Within MACE-MPA-0 (machine-learned potential), the Ca₂Cu₃Zn(101̄0) surface (P6₃/mmc, No. 194) (4.6 Å film) is found to have a surface energy σ of 0.57 J m-2.
The (110) surface of HfZr3N4 (P4/mmm) (4.5 Å film) was studied in PET-OMAD-S (machine-learned potential), where its surface energy σ equals 1.45 J m-2.
Within PET-OMAD-S (machine-learned potential), the ScVB₄(112̄0) surface (P6/mmm, No. 191) (6.0 Å film) is found to have a surface energy σ of 3.29 J m-2.
the BaPdO₃(010) surface (C2/m, No. 12) (5.6 Å film) was studied in MACE-MPA-0+D3(BJ) (machine-learned potential), where its surface energy σ equals 0.91 J m-2.